r2SCAN meta-GGA gives the monoclinic RuIr5(100) surface in #12 (t_film = 8.8 Å) a density of states within about 0.2 eV of the Fermi energy of 0.819 states/eV per atom.
DFT (PBEsol) gives the tetragonal Na2Au(101) surface in #140 (t_film = 6.5 Å) a density of states within about 0.2 eV of the Fermi energy of 0.317 states/eV per atom.
DFT (PBEsol) predicts that the tetragonal LiFeAs(100) surface in #129 (t_film = 5.7 Å) has a density of states within about 0.2 eV of the Fermi energy of 0.672 states/eV per atom, a degree of spin polarisation around EF of -26.58 % and a largest atomic spin magnetic moment of 1.793 μB.
DFT (PBEsol) predicts that the tetragonal Ni2TlS2(101) surface in #139 (t_film = 7.1 Å) has a density of states within about 0.2 eV of the Fermi energy of 0.931 states/eV per atom.